formula  symmetry  method  result
hexagonal InZr4AgC2  No. 187  HSE06 hybrid DFT  mean atomic volume 17.8 A^3/atom
tetragonal MgCa2NAs  No. 123  r2SCAN meta-GGA  volumetric mass density 3.338 g/cc; ⟨dNN⟩ 2.430 Å; a 4.807 Å; lattice parameter c 4.164 Å; average As-site bond length (12 nearest neighbors) 3.253 Å